Calculated properties

At the rev-vdW-DF2 level, CH3I/TiSi(210) (Si termination, lattice parameters b < c < a) shows a nearest-neighbour I_ads–Ti_surf distance of 2.82 angstrom, an intra-adsorbate C–H bond length of 1.09 angstrom and an intra-adsorbate C–I bond length of 2.19 angstrom.